Computed values

Compound, Symmetry, Case, Method, Remark, Result
the aqueous cleavage of the Si-O bond of Si(OH)3-OSiH3 (a cluster model of SiO2) by H3PO4, -, "6 further explicit waters, etchant at 1 mol/L, associative path", ωB97M-V/SMD//B3LYP-D4, this method missed its lab check; a structure keeps a stray imaginary mode, "Gibbs free energy change from the separated reactants to the second intermediate, an adduct, at 25 °C 61.2 kJ/mol"
amorphous indium zinc oxide with an atomic In:Zn ratio of 2:1, -, "In atom (bonded to 6 O; to 5 O without the defect; 2.53 Å from the defect) at an O vacancy holding two H (charge +2; as one H on metal and a hydroxyl; the missing O was bonded to 3 In and 1 Zn; nearest metals In at 2.1 Å, In at 2.1 Å, In at 2.6 Å, Zn at 2.9 Å and In at 3.2 Å)", HSE06 on r²SCAN geometries, "such values missed their lab check, which had only other elements; a learned potential made the glass; the sign means little, as η is near 1", C_Q (e²qQ/h) of ¹¹⁵In -226 MHz
α-cristobalite SiO2(101) surface with 4.9 single silanol groups per nm², -, "gain peak (mostly the O-H stretch of OH bonded to Si) in the infrared difference spectrum (after less before, reacting groups only, field normal to the surface, 20 cm-1 line width) of the step O-Ru(C5H5)* + H2O → O-Ru(OH)* + CpH (earlier: RuCp2 binds at O-H and loses Cp as CpH), supercell cross-section 1.6 nm²", r²SCAN+rVV10, such values missed their lab check in r2SCAN+rVV10; the product may have lower forms, vibrational frequency in the harmonic approximation 3804 1/cm
monoclinic zirconium oxide, -, "pair made of N on the O site and Si on the Zr site, charge +2, spin 1/2, on the O site with 3 Zr at a mean 2.09 Å, about C1 symmetry, nucleus: Zr with 6 O at 2.05 to 2.28 Å and 1 N at 2.24 Å, 2.24 Å from the atom with the most spin", PBEsol on HSE06 geometries, the isotropic part lacks core polarization, axial hyperfine parameter b of ⁹¹Zr (defined by A∥ = a + 2b) 0.55 MHz
adsorbate-free Co(0001) surface, -, "ordered monolayer of the alkyne C8H6 (R-C≡CH → RCC* + ½ H2, R = phenyl), 4.76 molecules per square nanometre, with 2 in the computational cell", rev-vdW-DF2, this kind of calculation missed its lab check; such changes were mostly too negative, work function shift relative to the uncoated surface -1.39 eV
the gas-phase oxidative addition Rh(Me-amd)(CO)2 + CH3OH → RhH(Me-amd)(CH3O)(CO)2, -, "Me-amd: N,N'-dimethylacetamidinate", r²SCAN-D4//ωB97X-D3(BJ), "the same calculation in ωB97M-V missed its lab check on transition metals' reaction enthalpies; a species has a lower, rearranged form", enthalpy change from reactants to products at 298 K 57.6 kJ/mol
the reaction SiICH3* → SiCH3* + I* on Si-terminated C49-TiSi2(021) (axes a < c < b), -, -, rev-vdW-DF2, not checked against measurements, reaction energy for separately adsorbed reactants and products -0.79 eV
amorphous In-Ga-Zn oxide (In:Ga:Zn = 1:1:2), -, "Ga atom (neighbours O at 1.85, 1.85 and 1.85 Å; H at 1.62 Å; nearest metal In at 2.98 Å; 1.62 Å from the defect) at an O vacancy holding one H (charge +1; as H on metal; the missing O was bonded to 2 Ga and 1 Zn; nearest metals Ga at 1.7 Å, Zn at 2.1 Å, Ga at 2.4 Å, Zn at 3.5 Å and Zn at 3.6 Å)", LAK on r²SCAN geometries, such values missed their lab check; a learned potential made the glass, ⁷¹Ga QCC (C_Q) -11.4 MHz; electric field gradient asymmetry parameter 0.68
reaction 1/2 [ScBr3]2(g) + 4 SiH4(g) → ScSi(s) + 3 SiH3Br(g) + 7/2 H2(g), -, -, rev-vdW-DF2, "this method missed its lab check, putting depositions too far uphill", "electronic reaction energy ΔE_r 1.19 eV; thermodynamic driving force as ΔG of reaction at 200 °C, each gas at 1 bar 0.06 eV; thermodynamic driving force as ΔG of reaction at 300 °C, each gas at 1 bar -0.16 eV; thermodynamic driving force as ΔG of reaction at 400 °C, each gas at 1 bar -0.38 eV"
a-In-Sn-O (In:Sn = 9:1) containing an H_i defect, -, "model 1 (153 atoms/cell), Fermi level at E_C, reservoir ½H2", HSE06 (relaxed in HSE06), "a learned potential made the glass; the activation energy is too high, to judge by measurements on In-Ga-Zn oxides", "sum of the lowest formation energy and the long-range migration barrier, charge +1 -0.31 eV"
amorphous phase of In-Ga-Zn-O with 1:1:4 cation stoichiometry, -, "O atom (bonded to 1 Ga and 2 Zn at 1.83 to 1.93 Å), quenched structure 6, no defects", r²SCAN with semicore states, such values missed their lab check; a learned potential made the glass, ¹⁷O quadrupole coupling constant (C_Q) 3.54 MHz
adatom of Ni on free-standing puckered monolayer SnS, -, -, r²SCAN+rVV10, the same atoms are lower as another defect; an unsure charge correction; such values missed their lab check, (2+/+) CTL above the VBM -0.05 eV; (2+/+) CTL below the CBM 1.92 eV; charge-state transition energy E(+2/+1) on the absolute vacuum scale -5.01 eV
cubic Y2O3, Ia-3, "Ti on Y's site, charge +2, spin 1/2, on the Y site with 6 O at a mean 2.28 Å, about C1 symmetry, nucleus: O with 1 Ti at 1.96 Å and 3 Y at 2.39 to 2.53 Å, 2.94 Å from the atom with the most spin", r²SCAN on HSE06 geometries, -, ¹⁷O quadrupole coupling constant -0.77 MHz; Voronoi spin population of the atom 0.048 electrons
tantalum heminitride (Ta2N), P-31m, diffusion of interstitial Be, optB86b-vdW on r²SCAN geometries, not checked against measurements, "migration barrier within the (001) plane 2.22 eV; upper bound on the migration barrier for three-dimensional diffusion 3.27 eV; formation energy of the highest transition state for Be migration, referenced to bulk Be 4.40 eV"
(0001)-oriented beta-Si3N4 with surface concentrations of 6.0 NH2/nm2 and 6.0 NH/nm2, -, "reaction N-H* + Ge(OMe)4 → N-Ge(OMe)3* + MeOH (first ligand exchange), slab area 1.50 nm² per cell", r²SCAN+rVV10, not checked against measurements, "reactant adsorption energy (negative if bound) -0.90 eV; ΔE_rxn (separated reactants → separated products) -0.40 eV; reaction energy from separated reactants to separated products at the most favorable site found -0.48 eV; energy of the adsorbed products relative to the separated reactants, prior to desorption -0.77 eV; energy change on desorption of the product molecule (adsorbed → gas) 0.37 eV"
single Re atom on freestanding pristine monolayer SnS2 in the 1T phase, -, -, rev-vdW-DF2 on r²SCAN+rVV10 geometries, the same calculation in r2SCAN+rVV10 missed its lab check; a lower state that displaces an atom of the sheet isn't counted, "E_ads at the most favorable site, referenced to the isolated atom, positive for binding 6.08 eV"
V_O–Cl complex near the a-Al2O3/a-SiO2 interface, -, "1.2 Å deep in a-Al2O3, measured from interface 1", HISS, one site in one model; a nearby site is lower; a lower state of another sort isn't counted; includes a wider rearrangement of the stack; a lower structure may be missing; not checked against measurements, "E_bind of Cl (isolated-atom reference, positive = stable against loss of the atom), E_F at the amorphous Al2O3 VBM -0.09 eV; chlorine binding energy (positive when bound, relative to the free atom) for a midgap Fermi level in amorphous Al2O3 3.16 eV"
tantalum metal (Ta), P4_2/mnm, "C at a vacancy trap site, the lowest of the inequivalent Ta sites, C next to 7 Ta, host Ta displaced off the lattice sites, including the vacancy's formation, C taken from diamond", r²SCAN+rVV10 on rescaled r²SCAN geometries, not checked against measurements, E_sol (no ZPE) 2.07 eV
"clean GaN(0001) with N adatoms, strained by −3.0% in its plane", -, "reaction 2 N (adatoms) → N2(g) (desorption of a group V dimer) at two adatoms in neighbouring hollows (bare N and bare N), not counting the cost of moving one adatom there from the 2×2 pattern, 0.99 nm² cell", RPBE//r²SCAN+rVV10, not checked against measurements; a spin crossing wasn't calculated; its electronic state is in doubt; the forward barrier counts from a state in which a bond has already changed, E_a (relative to an intermediate) 2.94 eV
"aqueous conversion of [Cd(CH2N5)(OH)(H2O)4] (distorted octahedral, singlet, ligand bound by 1 ring N) to [Cd(CH2N5)(OH)(H2O)3] (trigonal bipyramidal, singlet, ligand bound by 1 ring N)", -, "balanced by liquid water; ligand, in any protonation state: 5-aminotetrazolate", PBE0-D3(BJ)/SMD//B3LYP-D4 with no outer waters, not checked against measurements, ΔG°(25 °C) -3.6 kJ/mol
solid Hf2(NMe2)8, -, "molecular solid, C2/c, 2 f.u. per primitive cell", r²SCAN+rVV10//rev-vdW-DF2, the same calculation in rev-vdW-DF2 missed its lab check on differences between like compounds; melting and decomposition are ignored; a very soft mode may overstate the entropy and pressure, log10(p_vap/Pa) at 25 °C 0.8
dititanium nitride (Ti2N), P4_2/mnm, Nb on the Ti site, r²SCAN, -, local magnetic moment on Nb 0 Bohr magnetons; relaxation volume 2.2 Å3; shortest niobium-nitrogen distance 2.11 angstrom
reaction Ni(CH2CHCH2)(Cp)* → Ni(CH2CHCH2)* + (Cp)* on Ni/Si-terminated NiSi(111) precovered with 1.7 CH2CHCH2 per nm², -, cell cross-section 1.16 nm^2, harmonic transition-state theory on RPBE//rev-vdW-DF2, "no saddle, and the path may rise further; may be too fast, as any rise to the separated fragments isn't counted", "log10 k_fwd (s⁻¹) at 200 °C 7.0; log10 k_fwd (s⁻¹) at 300 °C 7.8; log10 k_fwd (s⁻¹) at 400 °C 8.4; log10 of the reactive uptake coefficient at 300 °C, excluding site blocking by the layer -8.0"
amorphous Ga-Zn oxide (Ga:Zn = 2:1), -, "H atom (of a hydroxyl; nearest O at 0.989 and 1.62 Å; its O has Ga at 1.88 Å (which has 5 O), Zn at 1.90 Å (4 O)) at interstitial H (charge +1; as a hydroxyl; nearest metals Ga at 2.4 Å, Zn at 2.5 Å, Zn at 2.6 Å, Ga at 2.7 Å and Ga at 3.0 Å)", LAK on r²SCAN geometries, "such values missed their lab check, which had only other elements; a learned potential made the glass; includes a lasting rearrangement of the glass", nuclear quadrupole coupling constant C_Q of ²H 0.208 MHz; electric field gradient asymmetry parameter 0.08